Q: What does PET-OMat-S (machine-learned potential) give for Hf2Pb in #139?
A: The lowest optical phonon frequency at Γ (imaginary shown as negative) is 113.6 cm^-1.

Task: estimate the hybrid DFT (HSE06) result for 3R-AgAlO2 ((10-10) in-plane biaxial strain of +2.4%, no out-of-plane cell relaxation).
Answer: calculated lowest direct band-gap energy E_dir 4.034 eV, strain energy per atom 17.25 meV atom⁻¹ and average of the two in-plane principal stresses (tension taken as positive) 9.780 GPa